Sc2RuCu2 (space group I4/mmm, tetragonal); r²SCAN; unscreened intraband plasma energy 4.26 eV; ħω of the lowest plasmon 12.49 eV; fraction of incident sunlight absorbed by an opaque specimen 46 %; luminous transmittance T_lum for a 10 nm thin film 25 %; hyperbolic spectral bandwidth Δ(ħω) 0.00 eV; avg. Im ε_inter for λ from 800 to 2500 nm 30
Ba2BiO4 (space group P1, triclinic); r²SCAN; elastic stiffness constant C11 124 GPa; elastic stiffness constant C12 68.4 GPa; elastic stiffness constant C13 63.9 GPa; elastic stiffness constant C22 128 GPa; elastic stiffness constant C23 66.0 GPa; elastic stiffness constant C33 164 GPa
Y3Mg3Ir2Zn (space group P-62m); r²SCAN; DOS at EF 0.54 per eV per atom
Ag13Au2 (space group P-1, triclinic); r²SCAN; orbital-resolved DOS at EF for Ag 4d (eV⁻¹ per Ag atom) 0.038; orbital-resolved DOS at EF for Au 5d (eV⁻¹ per Au atom) 0.067